Calculated properties

With HISS, we obtain for an N vacancy near the interface of pseudomorphic Al0.5Ga0.5N on GaN(0001) (GaN (000-1) N-face against Al0.5Ga0.5N, interface 2, 3.6 Å into GaN, site bonded to 4 Ga) (remark: one site in one model; shallow levels aren't counted) an energetically favoured charge state with E_F at the top of the GaN valence band of 3 e and a stable charge q at the GaN conduction-band edge Fermi level position of -1 e.
Calculations on near-interface V_N, SiO2 on the polar faces of GaN (GaN (000-1) N-face against SiO2, interface 2, 3.2 Å into GaN, site bonded to 4 Ga) with TASK (remark: one site in one model; shallow levels aren't counted) yield an energetically favoured charge state with E_F at the top of the GaN valence band of 3 e and a stable charge q at the GaN conduction-band edge Fermi level position of -1 e.
With r2SCAN, we obtain for N3≡Si• + SH near the polar-face Si3N4/GaN interface (depth 1.0 Å in a-Si3N4 from interface 2 with the N face (000-1) of GaN) (remark: one site in one model; shallow levels aren't counted; a lower structure may be missing; the passivant also bonds to other atoms; the passivant doesn't stay bonded at the defect; the defect moves or rebonds away from this site; a nearby site is lower; a lower state of another sort isn't counted) an energetically favoured charge state with E_F at the top of the GaN valence band of 3 e and a stable charge q at the GaN conduction-band edge Fermi level position of 0.00 e.